DFT results

hybrid DFT (HSE06) run on ZrIrCoAl (F-43m), -1.2% biaxial strain in the (001) plane finished: calculated energy gap = 0.00 eV
HSEsol run on tetragonal K4IClBr2 (I-4), +0.75% biaxial strain in the (001) plane finished: calculated energy gap = 4.96 eV
hybrid DFT (HSE06) run on SnSi3GeO9 (C2) finished: calculated energy gap = 4.73 eV
LAK run on cubic perovskite BaMoO3 (Pm-3m), +1% uniaxial strain along [001] finished: calculated energy gap = 0.00 eV
HSE12 run on triclinic In3Ga3SeS2Te3 (P1) finished: calculated energy gap = 1.15 eV
DFT (r2SCAN) run on tetragonal Cu2FeI4 (I-42m) finished: calculated energy gap = 0.58 eV
hybrid DFT (HSE06) run on orthorhombic LaGaTe2 (Pmc21) finished: calculated energy gap = 1.16 eV
AM05 run on orthorhombic MgCd5Te6 (C222), +1.5% shear strain between [010] and [001] finished: calculated energy gap = 1.04 eV
hybrid DFT (HSE06) run on tetragonal CoPtSi4 (P4/mmm) finished: calculated energy gap = 0.00 eV
hybrid DFT (HSE06) run on W2Mo2Ru3Pt (Cmm2) finished: calculated energy gap = 0.00 eV
WC run on Ca2AuBi (Fm-3m), -1.5% biaxial strain in the (001) plane finished: calculated energy gap = 0.00 eV
r2SCAN+rVV10 run on Al2S3 (R-3) finished: calculated energy gap = 2.67 eV; vs experimental value: Al2S3 (P61): band gap 4.1 eV
DFT-PBEsol run on monoclinic Rb2YScSe2S2 (P2/m) finished: calculated energy gap = 1.62 eV
DD-RSH-CAM run on chalcopyrite AgAlSe2, -1% uniaxial strain along [100] finished: calculated energy gap = 2.83 eV; vs experimental value: unstrained AgAlSe2 (chalcopyrite, I-42d): band gap 2.55 eV
HISS run on In4PAsSb2 (Amm2) finished: calculated energy gap = 0.57 eV
r2SCAN+rVV10 run on trigonal MgCa2F6 (P-31m) finished: calculated energy gap = 7.60 eV
DFT (LDA) run on CsCuCdTe2 (Cmme) finished: calculated energy gap = 1.64 eV
HSE12s run on orthorhombic In2B3As3Sb2 (Imm2), at 16 GPa finished: calculated energy gap = 0.00 eV
CAM-B3LYP run on tetragonal In2Al3PAs4 (I-4m2) finished: calculated energy gap = 4.31 eV
SCAN0 run on Al4PAsSb2 (R3m) finished: calculated energy gap = 1.96 eV
DFT-PBEsol run on triclinic Mn2As3P5 (P1) (remark: doubtful: the gap is so narrow that the bands may be crossed or inverted) finished: calculated energy gap = 0.08 eV
WC run on monoclinic PbCd3Se4 (Cm) finished: calculated energy gap = 0.74 eV
HSE06+D3(BJ) run on hexagonal MoSnS2Se2 (P-6m2) finished: calculated energy gap = 0.00 eV
hybrid DFT (HSE06) run on orthorhombic Ca3SiS (Imma) finished: calculated energy gap = 1.09 eV